PBEsol on HSE06 geometries gives a tantalum-for-aluminum substitution in wurtzite aluminium nitride (charge 0, spin 1, about C3v symmetry, nucleus: Al with 4 N at 1.87 to 1.91 Å, 3.31 Å from the atom with the most spin, mean of 3 alike) (remark: the sign means little, as η is near 1) an e²qQ/h of ²⁷Al of 2.55 MHz.
PBEsol on HSE06 geometries predicts that a magnesium-for-aluminum substitution paired with a hafnium-for-aluminum substitution in α-aluminum(III) oxide (charge +1, spin 1/2, about C1 symmetry, nucleus: Al with 6 O at 1.85 to 1.95 Å, 3.28 Å from the atom with the most spin) (remark: the sign means little, as η is near 1) has an e²qQ/h of ²⁷Al of 1.68 MHz.